First-principles data

compound, case, theory, remark, "ΔE_removal at the most favorable site found, with any ligands drawn from the surface [eV]"
"initially bare Si(111), with adatoms and rest atoms (2×2), after adsorbing 1.3 I per nm²", "removal of one surface atom as SiI(g), 1.53 nm² cell", HSE06//r2SCAN+rVV10, "not checked against measurements; a rebuilt layer, which a real surface needn't reach; an upper bound", 6.16
initially clean ZrN(100) after adsorption of 4.8 O atoms per nm², "removal of one surface atom as NO(g), periodic surface cell, 0.84 nm² in area", RPBE//r2SCAN+rVV10, "not checked against measurements; a rebuilt layer, which a real surface needn't reach; an upper bound", 9.50
initially clean (10-10) surface of GaN after 2.0 N per nm² have each been replaced by 3 Br, "removal of one surface atom as GaBr3(g), periodic surface cell, 0.99 nm² in area", r2SCAN+rVV10, not checked against measurements; an upper bound, 4.81
"initially bare 4H-SiC(11-20), after adsorbing 1.9 I per nm²", "removal of one surface atom as SiI(g), 1.07 nm² cell", RPBE//r2SCAN+rVV10, not checked against measurements; an upper bound, 7.17
"initially bare Cu(100), after adsorbing 11.8 S per nm²", "removal of one surface atom as Cu(g), 1.01 nm² cell", r2SCAN+rVV10, "not checked against measurements; a rebuilt layer, which a real surface needn't reach; an upper bound", 4.44
"rearranged form of fluorinated α-Al2O3(1-102), with terminal F and bridging F, after adsorbing 1.6 HF per nm²", "removal of one surface atom as AlF3(g), periodic surface cell, 1.22 nm² in area", rev-vdW-DF2//r2SCAN+rVV10, "not checked against measurements; a rebuilt layer, which a real surface needn't reach; an upper bound", 2.73
"AlN(0001), with OH on three in four of the top Al atoms and H2O on the rest, after adsorbing 6.0 HF per nm²", "removal of one surface atom as AlF3(g), 1.00 nm² cell", rev-vdW-DF2//r2SCAN+rVV10, "not checked against measurements; a rebuilt layer, which a real surface needn't reach; an upper bound; the polar slab has an unscreened field; the starting surface has a lower form", 3.94
"initially bare In0.5Ga0.5As(110), after adsorbing 4.1 Cl per nm²", "removal of one surface atom as GaCl3(g), 1.46 nm² cell", r2SCAN+rVV10, "not checked against measurements; a rebuilt layer, which a real surface needn't reach; an upper bound; the alloy is an ordered stand-in", 2.63